Calculated properties

## tetragonal NiMnInAl (P4/mmm, No. 123), (001) plane strained biaxially by +1%
PBE results
atomic volume: 15 A^3/atom